Simulation summary

DFT-r2SCAN run on YPdF7 [P21] finished: E_form = -2.79 eV per atom
r²SCAN+rVV10 run on Be7C2N2 [Fd-3m] finished: magnetic moment per atom = 0.00 μ_B/atom
r²SCAN+rVV10 run on Mn2HfSe4 [C2/m] finished: magnetic moment per atom = 0.00 μ_B/atom
r²SCAN+rVV10 run on MoO2(SeO3) [P21/c] finished: calculated band gap = 2.76 eV